crystal; case; functional; remark; oxygen K-edge photoabsorption onset (defined by σ reaching 0.25 Mb) [eV]; E_centroid (O K-edge XAS, 528–548 eV) [eV]; O K-edge XAS peak position (1st of 3 peaks) [eV]; O K-edge XAS peak position (peak 2 of 3) [eV]; O K-edge XANES peak position (peak 3 of 3) [eV]
amorphous Ga2O3 (a-Ga2O3); O atom (neighbours Ga at 1.90 Å (which has 4 O), Ga at 1.90 Å (4 O), Ga at 1.98 Å (5 O)), defect-free, quenched sample 8, 1 eV broadening, energy scale calibrated to ZnO's measured peak; r2SCAN with a full core hole; "such values missed their lab check; a learned potential made the glass"; 533.03; 538.90; 534.8; 538.4; 547.1
amorphous Ga-Zn oxide (Ga:Zn = 2:1); "O atom (neighbours Ga at 1.83 Å (which has 4 O), Ga at 1.85 Å (4 O), Zn at 1.97 Å (4 O); 3.06 Å from the defect) at an O vacancy (charge +2; the missing O was bonded to 3 Ga; nearest metals Ga at 2.7 Å, Ga at 2.7 Å, Ga at 3.3 Å, Zn at 3.3 Å and Ga at 3.3 Å), 1 eV broadening, energy scale calibrated to ZnO's measured peak"; r2SCAN with half a core hole; "such values missed their lab check; a learned potential made the glass"; 532.74; 539.20; 536.3; 544.7; 546.8